First-principles data

* Ruddlesden-Popper Sr3Mn2O7: GGA-PBE volume 12 Å³ per atom
* MgFe3B8O16 [P-4]: r2SCAN+U largest atomic moment 3.43 μB, magnetisation 0.20 T, lead of parallel spins over the best other order -11 meV per magnetic atom
* MnI2 [P63mc]: r2SCAN+U density 4.73 g/cm³ [experimental value: MnI2 (P-3m1): density = 5 g/cm³ (given as specific gravity)]
* LaTlIn [P63/mmc], ISPIN = 1: r²SCAN energy of formation -0.5 eV per atom
* Lu3O4Cl [Cmcm]: r²SCAN energy of formation -3.6 eV per atom
* Tl2Cu2HfSe4 [C222]: r2SCAN+rVV10 energy of formation -0.7 eV per atom
* PtSnTe [Pca21]: r²SCAN density 10.46 g/cm³, energy above competing phases -93 meV/atom, cohesive energy 4.30 eV/atom
* LiClO4 [P21/m]: r2SCAN+rVV10 density 2.50 g/cm³, energy above competing phases 64 meV/atom, cohesive energy 3.07 eV/atom [experimental value: LiClO4 (Pnma): density = 2.43 g/cm³ (298 K)]